Simulation summary

At the transition-state theory on rev-vdW-DF2//r²SCAN+rVV10 level, the reaction O-H* + RuO4 → O-RuO3(OH)* at a full inhibitor layer of pivalic acid (bound by tBuCOOH + OH* → C5H9O2* + H2O; 2.8 per nm²) on amorphous SiO2 with 4.1 OH/nm² (cell footprint 1.45 nm², gas pressure set to 10 Pa) (remark: not checked against measurements; one patch of a glass that a learned potential made; the slab has a lower form; with estimated vibrations) shows a lg(k/s⁻¹) for the reaction starting from the adsorbed state, 250 °C of -1.6.